r2SCAN run on Co2Ni [I4/mmm] finished: total magnetic moment per atom = 1.47 μ_B/atom
HSE06 run on K2PdS2 [Pbam], (100) facet, 13.6 Å film finished: average nearest-neighbour interatomic distance = 2.667 angstrom, film thickness measured between the outermost atomic centers = 12.73 angstrom, shortest interatomic distance d_min = 2.343 angstrom
HSE06 run on MnIr11Sn12 [P-31m] finished: electronic DOS in a window of about ±0.4 eV centered on the Fermi energy = 0.335 states/eV per atom, spin polarization near E_F = -5.19 %, largest local magnetic moment (spin contribution) = 4.327 μB
r2SCAN+rVV10 run on SrGe2I6 [C2/m], 2D sheet, 1 layer finished: electron affinity (EA) = 3.68 eV
r2SCAN run on TiPt7 [C2/m], Ta substituting for Ti, 1 in 4 finished: unit-cell parameter a = 5.561 angstrom, lattice parameter b = 5.560 angstrom, cell parameter along the c axis = 8.371 angstrom, mean dopant–neighbour distance over the 12 closest atoms = 2.756 angstrom, ΔV_atom/V_atom = 0.521 %
r2SCAN run on rhombohedral BiFeO3, zirconium on the iron site (Zr_Fe), 1 in 8 finished: unit-cell parameter a = 5.635 angstrom, cell parameter along the c axis = 13.98 angstrom, mean dopant–neighbour distance over the 6 closest atoms = 2.094 angstrom, ΔV_atom/V_atom = 2.942 %
HSE06 run on GeSi5 [P2/c], (010) surface, 10.9 Å film, hydrogen-capped (remark: doubtful: the cell's symmetry or starting geometry may have kept it from a lower structure) finished: ionisation energy = 5.32 eV
HSE06 run on GeSi4 [I41/amd], (001) surface, 13.7 Å film, hydrogen-capped finished: electron affinity (EA) = 3.68 eV
PET-OMat-S (machine-learned potential) run on Y2Au2Pb [P42/mnm], (100) facet, 11.9 Å film finished: surface energy γ = 0.96 J/m²
r2SCAN run on Sr4Zn3Si [Pmm2], gallium on the zinc site (Ga_Zn) (site 1 of 3), 1 in 12 finished: substitution energy = -0.57 eV
HSE06 run on MgTiTa2O8 [C2], neutral oxygen vacancy defect (Vac_O) (next to 1 Ta and 1 Ti), 24-atom cell, from the pure elements (remark: doubtful: it includes the strain energy of another functional's geometry) finished: ΔE_f = 5.27 eV
HSE06 run on CsNa2H2F [Immm], (010) facet, 9.2 Å film finished: ionisation energy = 4.54 eV